DFT results

| crystal | system | method | remark | ΔE_ZPE (gas minus crystal) [kJ/mol] |
|---|---|---|---|---|
| solid Os(C9H5F3N3)2(CO)2 (C9H5F3N3 has SMILES FC(F)(F)c1cc(-c2ccccn2)[n-]n1) | molecular solid with P2/c symmetry, 4-formula-unit primitive cell, idealized ordered version of a disordered crystal | rev-vdW-DF2 | this method missed its lab check on differences between like compounds | -3.3 |
| solid Fe(C8H13SeSi)(C5H5) (C8H13SeSi has SMILES C[Si](C)(C)[Se]c1ccc[cH-]1) | crystal of discrete molecules packed in Pnma, primitive cell of 4 f.u. | rev-vdW-DF2 | this method missed its lab check on differences between like compounds | -3.6 |
| solid MgNb2(C2H6O)2(OEt)12 (C2H6O has SMILES CCO) | molecular crystal, space group P-1, 1 formula unit per primitive cell, an ordered model of a disordered crystal | rev-vdW-DF2 | this method missed its lab check on differences between like compounds | -4.0 |